hydroxylated bixbyite Y₂O₃(111) surface with 3.1 bridging OH groups per nm², surface Y atom (bonded to 6 O, and to Cl of the adsorbate; 0.9 Å below the adsorbate-free surface's top heavy atom) beside reacted MoO2Cl2 (split into ClMoO2 (on O and Y) and Cl (on Y)), coverage 0.52 × 10¹⁴ cm⁻² / r²SCAN+rVV10 (remark: other products may be lower) / shortest Y–O bond length: 2.14 angstrom / maximum Y–O bond length: 2.57 angstrom / Y(surface)-Cl(adsorbate) bond distance: 3.00 angstrom